Calculated properties

formula, space group, functional, result, observed
Mg2Na14O9, "P-3, No. 147", DFT (r2SCAN), in-plane (ab) electron effective mass 0.39 m₀; conduction-band effective mass along c 0.40 m₀, -
YRbF4, "Cmcm, No. 63", DFT (r2SCAN), effective mass of electrons along the crystallographic b axis 0.59 m₀; electron mass parallel to the a-axis 0.60 m₀; conduction-band effective mass along c 0.61 m₀, -
AgPuH2Br8, P-1, r2SCAN+rVV10, me* at 5° from the (010) plane normal 2.0 m₀; effective electron mass at 5° to the a direction 2.9 m₀; conduction-band effective mass along c 22 m₀, -
C4H12N2NiO6S2, "P21/c, No. 14", r2SCAN+rVV10, electron mass parallel to the a-axis 11 m₀, -
InHoSe2, "R-3m, No. 166", r2SCAN+rVV10, in-plane (ab) electron effective mass 0.55 m₀; conduction-band effective mass along c 2.1 m₀, -
CsTaAs2O8, "C2/m, No. 12", DFT (r2SCAN), effective mass of electrons along the crystallographic b axis 0.63 m₀; electron mass parallel to the a-axis 0.91 m₀, -
CsI2, "C2/m, No. 12", r2SCAN+rVV10, effective electron mass m*e (∥ [10−1]) 0.17 m₀; effective mass of electrons at an angle of 3° to [101] 39 m₀; effective mass of electrons along the crystallographic b axis 48 m₀, -
TiV2Cl6, C2/m, r2SCAN+U+rVV10, effective mass of electrons along the crystallographic b axis 12 m₀, -
BiRbS2, "R3m, No. 160", r2SCAN+rVV10, in-plane (ab) electron effective mass 0.19 m₀; conduction-band effective mass along c 1.3 m₀, -
Rb6AmO6, R-3, DFT (r2SCAN), in-plane (ab) electron effective mass 22 m₀; conduction-band effective mass along c 37 m₀, -
Cu2LaO4, "C2/c, No. 15", DFT (r2SCAN), effective mass of electrons along the crystallographic b axis 0.78 m₀; effective mass of electrons at an angle of 17° to the crystallographic c axis 0.88 m₀; conduction-band effective mass 17° off the bc-plane normal 9.7 m₀, -
lutetium hydroxide (Lu(OH)3), "R-3, No. 148", DFT (r2SCAN), in-plane (ab) electron effective mass 0.48 m₀; conduction-band effective mass along c 0.47 m₀, -
IrAsS4, C2/m, r2SCAN+rVV10, conduction-band effective mass 3° off the bc-plane normal 1.1 m₀; electron effective mass perpendicular to that direction 0.18 m₀, -
monoclinic KGW, -, DFT (r2SCAN), effective electron mass m*e (∥ [10−1]) 2.6 m₀; effective mass of electrons at an angle of 21° to the normal of the ab plane 3.8 m₀; effective mass of electrons along the crystallographic b axis 18 m₀, -
BiNaP4O12, "P21/c, No. 14", DFT (r2SCAN), effective mass of electrons at an angle of 14° to the normal of the ab plane 0.70 m₀; effective electron mass at 14° to the a direction 1.4 m₀; effective mass of electrons along the crystallographic b axis 1.9 m₀, -
VMnRb2S4, "Fddd, No. 70", r2SCAN+rVV10, electron mass parallel to the a-axis 1.0 m₀; conduction-band effective mass along c 40 m₀, -
WGaBa2O6, "R-3m, No. 166", r2SCAN+U, in-plane (ab) electron effective mass 7.4 m₀, -
TlNa2CsF6, "R3, No. 146", DFT (r2SCAN), in-plane (ab) electron effective mass 0.89 m₀; conduction-band effective mass along c 0.93 m₀, -
PaNi2Na2S4, "C2/m, No. 12", DFT (r2SCAN), effective mass of electrons along the crystallographic b axis 0.81 m₀; effective mass of electrons at an angle of 14° to [101] 6.0 m₀; effective mass of electrons at an angle of 23° to [10−1] 12 m₀, -
K2B2Se3O10, "Pnma, No. 62", DFT (r2SCAN), conduction-band effective mass along c 1.7 m₀; electron mass parallel to the a-axis 1.8 m₀, -
Ba2BeP2, Ibam, r2SCAN+rVV10, conduction-band effective mass along c 0.18 m₀; electron mass parallel to the a-axis 0.70 m₀; effective mass of electrons along the crystallographic b axis 0.94 m₀, -
selenium (Se), "P212121, No. 19", r2SCAN+rVV10, electron mass parallel to the a-axis 0.77 m₀; effective mass of electrons along the crystallographic b axis 1.9 m₀; conduction-band effective mass along c 2.4 m₀, -
C5H15NO7P2, "P-1, No. 2", r2SCAN+rVV10, effective mass of electrons at an angle of 14° to [110] 0.84 m₀; effective mass of electrons at an angle of 5° to [011] 1.4 m₀; effective mass of electrons at an angle of 13° to [1−11] 1.7 m₀, -
NbBaO3, "P63/mmc, No. 194", DFT (r2SCAN), in-plane (ab) electron effective mass 0.87 m₀; conduction-band effective mass along c 2.4 m₀, -
CrK4O5, "I4, No. 79", DFT (r2SCAN), in-plane (ab) electron effective mass 42 m₀, -
popovite (Cu5O10As2), -, DFT (r2SCAN), effective mass of electrons at an angle of 31° to the crystallographic c axis 2.1 m₀; me* at 40° from the (010) plane normal 3.1 m₀; conduction-band effective mass 20° off the bc-plane normal 6.8 m₀, -
beta′-arsenic tritelluride, "P21/m, No. 11", r2SCAN+rVV10, effective mass of electrons along the crystallographic b axis 0.090 m₀; electron mass parallel to the a-axis 0.096 m₀; me* (⊥ ab) 0.22 m₀, As2Te3 (C2/m): electron mass = 0.36 m_e (300 K)
V2MgSr3O9, "P-3m1, No. 164", DFT (r2SCAN), in-plane (ab) electron effective mass 1.2 m₀; conduction-band effective mass along c 1.4 m₀, -
C6H8CuIN2, "P21/c, No. 14", r2SCAN+rVV10, effective mass of electrons along the crystallographic b axis 2.2 m₀; effective electron mass at 5° to the a direction 3.2 m₀; effective mass of electrons at an angle of 5° to the normal of the ab plane 5.2 m₀, -
strontium tantalum oxynitride (SrTaO2N), "Pc, No. 7", DFT (r2SCAN), effective mass of electrons along the crystallographic b axis 0.33 m₀; electron mass parallel to the a-axis 0.39 m₀; me* (⊥ ab) 3.7 m₀, -
CoAsO4, "Imma, No. 74", r2SCAN+U, conduction-band effective mass along c 1.2 m₀; electron mass parallel to the a-axis 1.4 m₀; effective mass of electrons along the crystallographic b axis 1.5 m₀, -
NpSr2Na3S6, "C2/m, No. 12", r2SCAN+rVV10, electron mass parallel to the a-axis 2.4 m₀, -